Ti6Ge5 (Ibam), r2SCAN structure, axes c < a < b by r2SCAN + Boltzmann transport with a constant relaxation time (remark: this method missed its lab check on Hall coefficients for a constant mean free path; the mean Hall coefficient's sign depends on the scattering that is assumed; so anisotropic that a polycrystal's value can lie far from the mean) → ordinary Hall coefficient for B ∥ a and ω_cτ ≪ 1 at 295 K (R_H < 0 for electrons) 7.67 ×10⁻¹⁰ m³/C, ordinary Hall coefficient for B ∥ b and ω_cτ ≪ 1 at 295 K (R_H < 0 for electrons) 0.057 ×10⁻¹⁰ m³/C, low-field ordinary Hall coefficient R_H at 295 K for B ∥ c 0.889 ×10⁻¹⁰ m³/C, low-field ordinary Hall constant at 295 K, averaged over field directions (positive if hole-like) 2.87 ×10⁻¹⁰ m³/C
substitutional Ag at the Nb site 3.3 Å below the Si-terminated NbSi2(10-12) surface by r2SCAN+rVV10 on rescaled rev-vdW-DF2 geometries (remark: the same calculation in rev-vdW-DF2 missed its lab check on pure metals) → substitution energy of Ag for Nb relative to bulk Ag and bulk Nb 3.51 eV, ΔE_seg (this site minus the equivalent site at 4.1 Å depth) -0.37 eV
the product complex of the gas-phase abstraction TiCpCl3 + SiH3 → TiCpCl2 + SiH3Cl, doublet by ωB97M-V//ωB97X-D3(BJ) (remark: not checked against measurements) → relative enthalpy ΔH at 298 K (isolated reactants taken as zero) -164.6 kJ/mol
electron-attachment-induced fragmentation of vapor-phase WCl3Br into WCl2Br⁻ and neutral Cl by B2GP-PLYP-D3(BJ)//ωB97X-D3(BJ) (remark: not checked against measurements) → thermodynamic threshold energy at 0 K 2.12 eV
breakdown of SiF2CH3 already adsorbed on ruthenium (0001) into CH3* and SiF2* by rev-vdW-DF2 (remark: not checked against measurements) → reaction energy with each species adsorbed separately -0.36 eV
α-cristobalite SiO2(101) with 4.9 single silanols per nm², F atom (in ClF2; bonded to Cl; F-Cl 1.64 Å) of reacted ClF3 (split into ClF2HO (with OH from the slab, with no bond to the surface) and F (on Si)), coverage 0.61 per nm² by r2SCAN on r2SCAN+rVV10 geometries (remark: other products may be lower; less sure, as electrons probably drifted into a level that the hole pulls down) → Bader atomic charge q(F) in the core-hole final state, hole charge counted 0.13 e, Bader electrons gained by the adsorbate upon core-hole creation (overestimates the charge transfer) 0.33
Al(C2H5)3Br(ads) → Al(C2H5)2Br(ads) + C2H5(ads) on mixed-terminated (Al/Sc) Al3Sc(111) by r2SCAN+rVV10//rev-vdW-DF2 (remark: the same calculation in rev-vdW-DF2 missed its lab check; DFT didn't follow the whole path) → activation barrier relative to the adsorbed reactant 0.27 eV
an isolated pair of neutral Mo and Cs atoms, lowest electronic state found, spin-unrestricted by scalar-relativistic r2SCAN → N_α − N_β at R = 0.8 Å 1, N_α − N_β at R = 0.9 Å 1, N_α − N_β at R = 1 Å 1, N_α − N_β at R = 1.1 Å 1, N_α − N_β at R = 1.2 Å 3, N_α − N_β at R = 1.3 Å 3